DFT results

Ta₂Li in P2₁/m by r2SCAN meta-GGA → shortest Li–X distance (X in the first shell) 2.683 Å, longest Li–neighbour distance in the first coordination sphere 3.488 Å